Simulation summary

Compound & Symmetry & Functional & Remark & Result \\
\hline
SrMn₂Ge & C2/m, no. 12 & r2SCAN & - & site magnetic moment (max.) 3.87 μ_B; magnetisation μ_0M 0.00 T; abs((N_↑ − N_↓)/(N_↑ + N_↓)) at E_F 0.00 %; energy advantage of parallel spin alignment over the best alternative arrangement -229 meV per magnetic atom \\
Fe₂SeS₂ & P2₁/c, no. 14 & r2SCAN+rVV10 & - & site magnetic moment (max.) 3.40 μ_B; magnetisation μ_0M 0.00 T; energy advantage of parallel spin alignment over the best alternative arrangement -184 meV per magnetic atom \\
RuIrO3 & P1 & r2SCAN & - & site magnetic moment (max.) 0.61 μ_B; magnetisation μ_0M 0.00 T; abs((N_↑ − N_↓)/(N_↑ + N_↓)) at E_F 1 % \\
hollandite RbCr₄O₈ & - & r2SCAN+U & - & site magnetic moment (max.) 2.01 μ_B; magnetisation μ_0M 0.73 T; abs((N_↑ − N_↓)/(N_↑ + N_↓)) at E_F 100 %; energy advantage of parallel spin alignment over the best alternative arrangement 30 meV per magnetic atom \\
Sc2MnAlBi & P21 & r2SCAN+rVV10 & - & site magnetic moment (max.) 3.68 μ_B; magnetisation μ_0M 0.00 T; abs((N_↑ − N_↓)/(N_↑ + N_↓)) at E_F 0.00 %; energy advantage of parallel spin alignment over the best alternative arrangement -137 meV per magnetic atom \\
Cs₂NaMoCl₆ double perovskite & - & r2SCAN+U+rVV10 & - & site magnetic moment (max.) 2.15 μ_B; magnetisation μ_0M 0.00 T; energy advantage of parallel spin alignment over the best alternative arrangement -2 meV per magnetic atom \\
ScTi₃Mn₈ & R3m, no. 160 & PBEsol & - & site magnetic moment (max.) 0.52 μ_B; magnetisation μ_0M 0.27 T; abs((N_↑ − N_↓)/(N_↑ + N_↓)) at E_F 34 %; energy advantage of parallel spin alignment over the best alternative arrangement 6 meV per magnetic atom \\
V₃Mn₂Fe & Cmmm, no. 65 & r2SCAN & - & site magnetic moment (max.) 2.89 μ_B; magnetisation μ_0M 0.16 T; abs((N_↑ − N_↓)/(N_↑ + N_↓)) at E_F 26 % \\
Na₄Ni₂O₃ & Pmm2, no. 25 & r2SCAN & the magnetic order is undecided & site magnetic moment (max.) 0.90 μ_B; magnetisation μ_0M 0.18 T; energy advantage of parallel spin alignment over the best alternative arrangement 1 meV per magnetic atom \\
MnRuCu₃As & Pm, no. 6 & r2SCAN & the magnetic order is undecided & site magnetic moment (max.) 3.97 μ_B; magnetisation μ_0M 0.60 T; abs((N_↑ − N_↓)/(N_↑ + N_↓)) at E_F 17 %; energy advantage of parallel spin alignment over the best alternative arrangement 0.0 meV per magnetic atom \\
W₃Ru₃Cd & P6̄m2, no. 187 & r2SCAN & the magnetic order is undecided & site magnetic moment (max.) 0.21 μ_B; magnetisation μ_0M 0.05 T; abs((N_↑ − N_↓)/(N_↑ + N_↓)) at E_F 13 %; energy advantage of parallel spin alignment over the best alternative arrangement 1 meV per magnetic atom \\
InAlNbSe5 & C2 & r2SCAN+rVV10 & - & site magnetic moment (max.) 0.52 μ_B; magnetisation μ_0M 0.00 T; abs((N_↑ − N_↓)/(N_↑ + N_↓)) at E_F 0.00 %; energy advantage of parallel spin alignment over the best alternative arrangement -6 meV per magnetic atom \\
Ni2Pd11Sn3 & P4/mmm & r2SCAN & the magnetic order is undecided & site magnetic moment (max.) 1.11 μ_B; magnetisation μ_0M 0.15 T; abs((N_↑ − N_↓)/(N_↑ + N_↓)) at E_F 44 %; energy advantage of parallel spin alignment over the best alternative arrangement 0.1 meV per magnetic atom \\
α-Cu2P2O7 & C2/c & r2SCAN+rVV10 & - & site magnetic moment (max.) 0.72 μ_B; magnetisation μ_0M 0.00 T; energy advantage of parallel spin alignment over the best alternative arrangement -20 meV per magnetic atom \\
Mn₂Au₂O₅ & C2, no. 5 & r2SCAN+U & - & site magnetic moment (max.) 2.79 μ_B; magnetisation μ_0M 0.00 T; energy advantage of parallel spin alignment over the best alternative arrangement -3 meV per magnetic atom \\
Fe₃TeI₅ & Cm, no. 8 & r2SCAN+U+rVV10 & the magnetic order is undecided & site magnetic moment (max.) 3.69 μ_B; magnetisation μ_0M 0.04 T; energy advantage of parallel spin alignment over the best alternative arrangement -62 meV per magnetic atom \\